{"compound": "orthorhombic Na5GdO4", "space_group": "Pmmn, orthorhombic", "method": "r2SCAN", "volumetric mass density [g/cc]": 3.45, "energy relative to the most stable decomposition products [meV atom⁻¹]": 73, "E_coh [eV per atom]": 4.00}
{"compound": "cubic YOF", "space_group": "P-43m, cubic", "experiment": "YOF (rhombohedral, R-3m): density = 5.23 g/cm³ (powder, X-ray density, X-ray diffraction)", "method": "r2SCAN", "volumetric mass density [g/cc]": 5.18, "energy relative to the most stable decomposition products [meV atom⁻¹]": 24, "E_coh [eV per atom]": 6.80}
{"compound": "NaBaMgCu", "space_group": "P4/nmm", "method": "PBEsol", "volumetric mass density [g/cc]": 3.42, "electronic DOS g(EF) [per eV per atom]": 0.49}
{"compound": "BaSbO2Cl", "space_group": "Cmcm", "method": "r2SCAN", "volumetric mass density [g/cc]": 5.15, "energy relative to the most stable decomposition products [meV atom⁻¹]": -49, "E_coh [eV per atom]": 4.64}
{"compound": "hexagonal ZrTcP", "space_group": "P-62m, hexagonal", "method": "r2SCAN", "volumetric mass density [g/cc]": 7.89, "energy relative to the most stable decomposition products [meV atom⁻¹]": -128, "E_coh [eV per atom]": 6.28, "electronic DOS g(EF) [per eV per atom]": 0.51}
{"compound": "Ca3YNi6", "space_group": "Amm2", "method": "r2SCAN", "volumetric mass density [g/cc]": 4.92, "energy relative to the most stable decomposition products [meV atom⁻¹]": 74, "E_coh [eV per atom]": 3.96, "electronic DOS g(EF) [per eV per atom]": 0.27}
{"compound": "CdZn25OS25", "space_group": "R3", "method": "PBEsol", "volumetric mass density [g/cc]": 4.30}
{"compound": "trigonal Pt2In3", "space_group": "P-3m1, trigonal", "method": "PBE", "volumetric mass density [g/cc]": 11.75, "energy relative to the most stable decomposition products [meV atom⁻¹]": 15, "E_coh [eV per atom]": 4.07, "electronic DOS g(EF) [per eV per atom]": 0.24}
{"compound": "NaCl-type SrO", "experiment": "density = 5.009 g/cm³ (rock salt, 298 K, X-ray density), cohesive energy = 1002 kJ/mol (heats of formation)", "method": "r2SCAN+rVV10", "volumetric mass density [g/cc]": 5.07, "energy relative to the most stable decomposition products [meV atom⁻¹]": -847, "E_coh [eV per atom]": 5.44}
{"compound": "PaCF", "space_group": "P63mc", "method": "r2SCAN", "volumetric mass density [g/cc]": 9.79, "energy relative to the most stable decomposition products [meV atom⁻¹]": 47, "E_coh [eV per atom]": 6.89}
{"compound": "LaPdIn", "space_group": "P-62m", "method": "r2SCAN", "volumetric mass density [g/cc]": 8.23, "energy relative to the most stable decomposition products [meV atom⁻¹]": -45, "E_coh [eV per atom]": 4.36, "electronic DOS g(EF) [per eV per atom]": 0.91}
{"compound": "trigonal K2Pd4In3", "space_group": "P-3m1, trigonal", "method": "r2SCAN+rVV10", "volumetric mass density [g/cc]": 5.82, "E_coh [eV per atom]": 3.44, "electronic DOS g(EF) [per eV per atom]": 0.448}
{"compound": "BaTb2PdO5", "space_group": "P4/mbm", "method": "r2SCAN", "volumetric mass density [g/cc]": 8.47, "energy relative to the most stable decomposition products [meV atom⁻¹]": -16}
{"compound": "trigonal Ba3RhAs", "space_group": "P3m1, trigonal", "method": "r2SCAN", "volumetric mass density [g/cc]": 5.46, "energy relative to the most stable decomposition products [meV atom⁻¹]": 71, "E_coh [eV per atom]": 3.60}
{"compound": "tetragonal LaRuP", "space_group": "P4/nmm, tetragonal", "method": "r2SCAN", "volumetric mass density [g/cc]": 6.69, "energy relative to the most stable decomposition products [meV atom⁻¹]": 104, "E_coh [eV per atom]": 5.65, "electronic DOS g(EF) [per eV per atom]": 0.17}
{"compound": "rhombohedral KNa2Sc2O4F", "space_group": "R-3m, rhombohedral", "method": "BEEF-vdW", "volumetric mass density [g/cc]": 3.28}